Computed values

crystal, space group, theory, energy of formation [eV/atom]
La4GeSe3, Pm-3m, r²SCAN+rVV10, -2.02
cubic LiAu, #216, HSE06, -0.01
rhombohedral K3Mn2O8, #160, HSE06, -1.26
trigonal GeAt2, #164, r²SCAN+rVV10, -0.17